Within PBE, BaFe2HfO6 in R3 (+2% biaxial strain in the (10-10) plane) is found to have a largest on-site spin moment of 3.749 μB, a strain energy of 4.720 meV per atom and an average in-plane normal stress (+ tensile, − compressive) of 2.782 GPa. GeSiO4 in P21/c (-1% uniaxial strain along [001]) was studied in PBEsol, where its cell volume per atom equals 9 Å^3/atom. C2 Mo1 Si1 in #115 (under biaxial strain of +2% in the (001) plane) was studied in PET-OMAD-S (machine-learned potential), where its cell volume per atom equals 12 Å^3/atom. Within PBE, La1 O3 Y1 in #156 (under biaxial strain of -3.6% in the (11-20) plane, other dimensions fixed) is found to have a static dielectric constant of 19. As measured, La1 O3 Y1 (Pnma) has a static permittivity of 29 (film, La2O3 and Y2O3 combined 1:1).